Computed values

r²SCAN predicts that a neutral Os vacancy defect (Vac_Os) in Rb2OsF6 in Fm-3m (36-atom supercell) has an average outward displacement of the defect's nearest neighbors of 0.430 Å and a maximum atomic displacement in the host lattice of 0.508 Å.